| formula | space group | system | theory | electron effective mass [electron masses] |
|---|---|---|---|---|
| BaSrHf2O6 | Pmm2 | +3% (100) biaxial strain | r2SCAN | 0.57 |